Simulation summary

Crystal & System & Functional & Remark & Result \\
\hline
thermal ALD of RuAl on Al/Ru-terminated RuAl(110) from RuCp2, then Al(C2H5)3 & doses: 10 Pa for 2 s then 100 Pa for 10 s, with 5 s purges & a mean-field microkinetic model on r²SCAN+rVV10//rev-vdW-DF2 (worse than guessing on published processes) & this model missed its lab check; the model has no sink for the precursor's carbon, so any that stays limits growth; the slab's lower magnetic state isn't used; no growth of RuAl, with solid C favoured; that may be false, as this functional puts deposition too far uphill & net Al growth per cycle at 100 °C 0.00 atoms/nm²; net Ru growth per cycle at 100 °C 0.00 atoms/nm²; net Al growth per cycle at 200 °C 0.00 atoms/nm²; net Ru growth per cycle at 200 °C 0.00 atoms/nm²; net Al growth per cycle at 300 °C 0.00 atoms/nm²; net Ru growth per cycle at 300 °C 0.00 atoms/nm² \\
thermal ALD of CuAl on Al/Cu-terminated η2-CuAl(001) (axes b < c < a) from Cu(P(CH3)3)(acac), then Al(CH3)3 & doses: 10 Pa for 2 s then 100 Pa for 10 s, with 5 s purges, acac: acetylacetonate & a mean-field microkinetic model on optB88-vdW//rev-vdW-DF2 (worse than guessing on published processes) & this model missed its lab check; growth from the precursor alone may be false; the model has no sink for the precursor's carbon, so any that stays limits growth; saturation is unsure, as dense layers rebuild the surface; growth, off the film's composition, with solid C favoured; the co-reactant alone keeps depositing its own metal; not yet steady & net Al growth per cycle at 400 °C 2.7 atoms/nm²; net Cu growth per cycle at 400 °C 0.47 atoms/nm² \\
thermal ALD of Al3Ti on Al-terminated Al3Ti(110) from TiCpCl3, then AlH3(N(CH3)3) & doses: 10 Pa for 2 s then 100 Pa for 10 s, with 5 s purges & a mean-field microkinetic model on rev-vdW-DF2 (worse than guessing on published processes) & this model missed its lab check; the model has no sink for the precursor's carbon, so any that stays limits growth; the cycles deposit an excess of the co-reactant's metal; the co-reactant alone keeps depositing its own metal & net Al growth per cycle at 100 °C 250000 atoms/nm² \\
thermal ALD of Al3Ta on Al-terminated Al3Ta(110) from Ta(N(CH3)2)5, then AlH3(N(CH3)3) & doses: 10 Pa for 2 s then 100 Pa for 10 s, with 5 s purges & a mean-field microkinetic model on optB88-vdW//rev-vdW-DF2 (worse than guessing on published processes) & this model missed its lab check; the model has no sink for the precursor's carbon, so any that stays limits growth; saturation is unsure, as dense layers rebuild the surface; the cycles deposit an excess of the co-reactant's metal, with solid AlN favoured; the co-reactant alone keeps depositing its own metal & net Al growth per cycle at 200 °C 280 atoms/nm²; net Ta growth per cycle at 200 °C 0.11 atoms/nm² \\
thermal ALD of CuAl2 on Al/Cu-terminated θ-CuAl2(101) from Cu(hfac)2, then AlH3(N(CH3)3) & doses: 10 Pa for 2 s then 100 Pa for 10 s, with 5 s purges, hfac: hexafluoroacetylacetonate & a mean-field microkinetic model on r²SCAN+rVV10//rev-vdW-DF2 (worse than guessing on published processes) & this model missed its lab check; the precursor already loosens a ligand as it lands; the model has no sink for the precursor's carbon, so any that stays limits growth; saturation is unsure, as dense layers rebuild the surface; the cycles deposit an excess of the co-reactant's metal, with solid Al2O3 favoured; the co-reactant alone keeps depositing its own metal; not yet steady & net Al growth per cycle at 300 °C 3.3e+06 atoms/nm²; net Cu growth per cycle at 300 °C 0.011 atoms/nm² \\
thermal ALD of CoAl on Al/Co-terminated CoAl(110) from Co(iPr-amd)2, then Al(CH3)2Cl, then H2 & doses: 10 Pa for 2 s then 100 Pa for 10 s then 100 Pa for 10 s, with 5 s purges, iPr-amd: N,N'-diisopropylacetamidinate & a mean-field microkinetic model on r²SCAN+rVV10//rev-vdW-DF2 (worse than guessing on published processes) & this model missed its lab check; the precursor already loosens a ligand as it lands; the model has no sink for the precursor's carbon, so any that stays limits growth; the precursor may be bound too weakly, as this method favours another spin; the slab's lower magnetic state isn't used; self-limited growth, off the film's composition & net Al growth per cycle at 400 °C 0.67 atoms/nm²; net Co growth per cycle at 400 °C 0.27 atoms/nm² \\
three-step thermal ALD of Ni2Al3 with Ni(CO)4, AlCl3 and H2 pulses, in that order, on Al-terminated Ni2Al3(10-11) & doses: 10 Pa for 2 s then 100 Pa for 10 s then 100 Pa for 10 s, with 5 s purges & a mean-field microkinetic model on r²SCAN+rVV10//rev-vdW-DF2 (worse than guessing on published processes) & this model missed its lab check; growth from the precursor alone may be false; the model has no sink for the precursor's carbon, so any that stays limits growth; unlimited, CVD-like growth from an endless supply of gas, off the film's composition, with solid C favoured; not yet steady & net Al growth per cycle at 200 °C 0.00 atoms/nm²; net Ni growth per cycle at 200 °C 5.7 atoms/nm²; net Al growth per cycle at 300 °C 0.00 atoms/nm²; net Ni growth per cycle at 300 °C 460 atoms/nm² \\
ZrAl3 thermal ALD with an ABC sequence of ZrF4, AlI3 and H2 on Al-terminated D0₂₃-ZrAl3(110) & doses: 10 Pa for 2 s then 100 Pa for 10 s then 100 Pa for 10 s, with 5 s purges & a mean-field microkinetic model on optB88-vdW//rev-vdW-DF2 (worse than guessing on published processes) & this model missed its lab check; saturation is unsure, as dense layers rebuild the surface; etching; that may be false, as this functional puts deposition too far uphill & net Al growth per cycle at 300 °C -5.5 atoms/nm²; net Zr growth per cycle at 300 °C -1.8 atoms/nm² \\
thermal ALD of NiAl from Ni(CH2CHCH2)Cp first, then AlI3, then H2, on an Al-terminated NiAl(100) surface & doses: 10 Pa for 2 s then 100 Pa for 10 s then 100 Pa for 10 s, with 5 s purges & a mean-field microkinetic model on RPBE//rev-vdW-DF2 (worse than guessing on published processes) & this model missed its lab check; growth from the precursor alone may be false; the precursor already loosens a ligand as it lands; the model has no sink for the precursor's carbon, so any that stays limits growth; no growth of NiAl, with solid C favoured; that may be false, as this functional puts deposition too far uphill & net Al growth per cycle at 200 °C 0.00 atoms/nm²; net Ni growth per cycle at 200 °C 0.00 atoms/nm² \\